When (001)-oriented tetragonal P4mm PbTiO$_3$ sandwiched between SrO-terminated SrRuO$_3$(001) (bottom) and Ir(001) (top), with the electrodes shorted (17 cation planes thick, ending in TiO2, cubic perovskite SrRuO3 and fcc Ir strained to fit the film, abrupt single-domain model, polarized away from the top interface, reached by spontaneous reversal from the opposite polarity, at the interface that the polarization points toward) is calculated with r²SCAN+rVV10 (remark: not checked against measurements; the film reconstructed here), the out-of-plane separation Δz between the film's outermost cations and the electrode's terminating plane is 1.94 angstrom, the out-of-plane buckling of the electrode's atomic layer adjacent to the film is 0.29 angstrom, the net Bader charge on the half of the electrode adjacent to the interface is -0.20 e/nm², the avg. Bader charge, outermost film O is -1.29 e and the maximum O–cation rumpling at the film's termination (positive for O outward) is -0.20 angstrom. We ran r²SCAN+rVV10 on a shorted capacitor of tetragonal (P4mm) PbTiO3 (001) between Ag(001) electrodes (16 cation planes thick, ending in TiO2 below and PbO above, fcc Ag strained to fit the film, abrupt single-domain model, polarized toward the top interface, at the interface that the polarization points toward) (remark: not checked against measurements; the electrode is strained by up to 5.0%) and found that its out-of-plane separation Δz between the film's outermost cations and the electrode's terminating plane is 2.68 angstrom, its out-of-plane buckling of the electrode's atomic layer adjacent to the film is 0.27 angstrom, its net Bader charge on the half of the electrode adjacent to the interface is -1.06 e/nm², its avg. Bader charge, outermost film O is -1.18 e and its maximum O–cation rumpling at the film's termination (positive for O outward) is -0.38 angstrom. When a shorted capacitor of polar (Pca21) Hf0.5Zr0.5O2 (001) on Ti-ended TiN(111) and under Nb-ended NbN(111) (8 cation planes thick, ordered alloy, rock-salt TiN and rock-salt NbN strained to fit the film, abrupt single-domain model, polarization counted from cubic fluorite, polarized away from the top interface, at the interface that the polarization points away from) is calculated with r²SCAN+rVV10 (remark: not checked against measurements; an electrode reconstructed; the film became distorted at an interface), the out-of-plane separation Δz between the film's outermost cations and the electrode's terminating plane is 2.82 angstrom, the out-of-plane buckling of the electrode's atomic layer adjacent to the film is 0.25 angstrom, the net Bader charge on the half of the electrode adjacent to the interface is 4.77 e/nm², the avg. Bader charge, outermost film O is -1.34 e and the maximum O–cation rumpling at the film's termination (positive for O outward) is 1.60 angstrom.